Computed values

According to HSE, the V_N + 2H defect close to the interface of Si3N4 on the polar faces of Al0.25Ga0.75N (depth 1.4 Å in Al0.25Ga0.75N from interface 1 between metal-polar (0001) Al0.25Ga0.75N and Si3N4) (remark: one site in one model; its depth differs with its charge) has a total spin magnetic moment (q = 0) of 1 μ_B and a largest atomic Hirshfeld spin population, on Ga, charge state 0 of 0.20 μ_B.

At the HSE level, an O vacancy near the interface of amorphous ZrO2 on amorphous Al2O3 (0.1 Å into the amorphous Al2O3 from interface 1, at a site bonded to 2 Al + 1 Zr) (remark: one site in one model) shows a total spin magnetic moment (q = +2) of 0.00 μ_B and a shortest Al-Al distance across the vacancy in charge state +2 of 2.62 Å.

According to HSE, Si substituting for C close to the interface between SiO2 and 4H-SiC(1-100) (4H-SiC side of interface 2, depth 1.0 Å, site with 4 Si neighbors) (remark: one site in one model; its rebonding leaves an atom further out short of a bond) has a total spin magnetic moment (q = +2) of 0.00 μ_B, a d(Si–C), shortest bond of the Si atom, q = +2 of 2.079 Å and a q_IAO(Si), charge state +2 of -0.03 e.

At the HSE level, interstitial carbon close to the interface of Al2O3 with the (0001) face of 4H-SiC (4.4 Å into the 4H-SiC from interface 1, the Si face, (0001), of 4H-SiC against Al2O3, bonded to 1 C + 2 Si at charge +2, bonded to 1 C + 3 Si at charge -2) (remark: one site in one model) shows a total spin magnetic moment (q = +1) of 1 μ_B, a shortest interatomic distance from the C atom to a bonded neighbor, C, charge state +1 of 1.309 Å, a q_IAO(C), charge state +1 of -0.42 e and a largest atomic Hirshfeld spin population, on C, charge state +1 of 0.32 μ_B.

According to HSE, N on Si's site with added H near the interface of Si4O5N2 on Si(001) (2.1 Å into the Si from interface 1) (remark: one site in one model; the passivant doesn't stay bonded at the defect) has a total spin magnetic moment (q = +1) of 1 μ_B and a largest atomic Hirshfeld spin population, on Si, charge state +1 of 0.48 μ_B.

At the HSE level, an O vacancy with added NH near the interface of SiO2 on Si0.5Ge0.5(001) strained to Si (Si0.5Ge0.5 side of interface 1, d = 0.3 Å) (remark: one site in one model; the passivant doesn't stay bonded at the defect; its rebonding leaves an atom further out short of a bond) shows a total spin magnetic moment (q = -2) of 0.00 μ_B.

According to HSE, an O vacancy with added H and F near the interface of amorphous SiO2 on amorphous InGaZnO4 (1.2 Å from interface 2 on the amorphous InGaZnO4 side) (remark: one site in one model) has a total spin magnetic moment (q = +2) of 0.00 μ_B.

According to HSE06-D3(BJ) on r2SCAN+rVV10 geometries, one H atom on free-standing monolayer h-BN with a single B vacancy whose 3 rim atoms are replaced by O (at the transition state for passing through) has a net spin magnetisation of 1 μ_B and a calculated Γ-point band gap (71-atom sheet supercell) of 1.34 eV.

According to HSE, an ordinary Ge-Ge bond with one extra N, near the interface of GeO2 with Ge(001) (distance from interface 1 into the Ge: 1.1 Å) (remark: one site in one model) has a total spin magnetic moment (q = -1) of 0.00 μ_B, a d(N–Ge), shortest bond of the N atom, q = -1 of 1.855 Å and a q_IAO(N), charge state -1 of -0.90 e.

According to HSE, a vacant Si site near the boundary between HfO2 and a Si(001) substrate (0.3 Å into the Si from interface 2, the lower (001) face of Si against HfO2, at a site bonded to 2 O + 2 Si) (remark: one site in one model; the defect moves or rebonds away from this site) has a total spin magnetic moment (q = +1) of 1 μ_B, a minimum O-Si distance across the vacancy (q = +1) of 1.77 Å and a largest atomic Hirshfeld spin population, on Si, charge state +1 of 0.53 μ_B.

At the HSE level, Ga_Hf defect near the interface between amorphous HfO2 and the amorphous InGaZnO4 beneath it (6-coordinated site (all O) in amorphous HfO2, 2.0 Å away from interface 2) (remark: one site in one model) shows a total spin magnetic moment (q = +1) of 0.00 μ_B, a d(Ga–O), shortest bond of the Ga atom, q = +1 of 1.795 Å and a q_IAO(Ga), charge state +1 of 1.04 e.

At the HSE level, Ga_Si near the SiO2/Al0.25Ga0.75N polar-face interfaces (amorphous SiO2 on Al0.25Ga0.75N(000-1) (N face), interface no. 2, 2.0 Å from the interface into the SiO2, nearest neighbours 1 N + 3 O) (remark: one site in one model; a broken-symmetry spin state) shows a total spin magnetic moment (q = +1) of 0.00 μ_B, a d(Ga–O), shortest bond of the Ga atom, q = +1 of 1.802 Å, a q_IAO(Ga), charge state +1 of 1.22 e and a largest atomic Hirshfeld spin population, on O, charge state +1 of -0.76 μ_B.

At the HSE level, V_As+O near the interface of Al2O3 and As-terminated In0.5Ga0.5As(001) (1.1 Å inside the In0.5Ga0.5As from interface 1, where its top As-terminated (001) surface meets Al2O3) (remark: one site in one model) shows a total spin magnetic moment (q = +1) of 0.00 μ_B, a d(O–Al), shortest bond of the O atom, q = +1 of 1.706 Å and a q_IAO(O), charge state +1 of -0.92 e.

According to HSE, N on Si's site with added H near the interface of SiO2 on Si0.75Ge0.25(001) strained to Si (Si0.75Ge0.25 side of interface 1, d = 3.8 Å) (remark: one site in one model) has a total spin magnetic moment (q = -1) of 1 μ_B and a largest atomic Hirshfeld spin population, on Si, charge state -1 of 0.45 μ_B.

At the RPBE-D3(0) on r2SCAN+rVV10 geometries level, one H atom on freestanding graphene with an SW defect (atom at the site where it lands) (remark: the spin state depends on the k-mesh) shows a net spin magnetisation of 0.00 μ_B.

According to rev-vdW-DF2 on r2SCAN+rVV10 geometries, one Cl atom on free-standing monolayer h-BN with a four-atom hole (one N and its three neighbours) whose 6 rim atoms each carry one H (where it lands) has a net spin magnetisation of 1 μ_B.